Ca<sub>3</sub>Ga<sub>3</sub>As<sub>4</sub> [P2<sub>1</sub>/m, monoclinic]
functional: r²SCAN
density: 4.50 g/cm³
energy above competing phases: 12 meV/atom
cohesive energy: 3.57 eV/atom

Lu2MoO5 [P4/m]
functional: HSE
calculated band gap: 1.34 eV

Co<sub>2</sub>Zn<sub>3</sub> [I4/mmm, tetragonal]
functional: optB86b-vdW
density: 8.65 g/cm³
energy above competing phases: 89 meV/atom
states at Fermi level: 0.92 per eV per atom

HgTaF<sub>6</sub> [P-1, triclinic]
functional: G0W0 with spin-orbit coupling
calculated band gap: 6.53 eV